Calculated properties

Calculations on one N atom captured by the Ti monovacancy in Ti₅Si₃ (titanium silicide) [P6₃/mcm] (minimum-energy V_Ti site, N neighbors: 5 Ti) with r²SCAN yield a vibrational energy ħω of N in the fixed host (lowest of three modes) of 52 meV, a vibrational energy ħω of N in the fixed host (middle of three modes) of 57 meV and a vibrational energy ħω of N in the fixed host (highest of three modes) of 58 meV.